* TiTaSbO$_6$ in P$\bar{1}$: r2SCAN elastic constant C$_{45}$ -0.3 GPa, elastic constant C$_{46}$ 1.5 GPa, elastic constant C$_{56}$ 5.5 GPa
* TiOS in P2$_1$/m: r2SCAN+rVV10 (remark: elastically unstable) elastic constant C$_{44}$ -2.6 GPa, elastic constant C$_{55}$ 1.8 GPa, elastic constant C$_{66}$ 78.9 GPa, elastic constant C$_{15}$ 1.7 GPa, elastic constant C$_{25}$ -0.1 GPa, elastic constant C$_{35}$ -0.2 GPa
* Y6Ga2S in P21/c: r2SCAN elastic constant C$_{11}$ 92.7 GPa, elastic constant C$_{12}$ 41.8 GPa, elastic constant C$_{13}$ 32.4 GPa, elastic constant C$_{22}$ 102 GPa, elastic constant C$_{23}$ 45.6 GPa, elastic constant C$_{33}$ 98.2 GPa
* NiPd2 in I4/mmm: r2SCAN elastic constant C$_{11}$ 284 GPa, elastic constant C$_{12}$ 118 GPa, elastic constant C$_{13}$ 165 GPa, elastic constant C$_{33}$ 232 GPa, elastic constant C$_{44}$ 107 GPa, elastic constant C$_{66}$ 61.1 GPa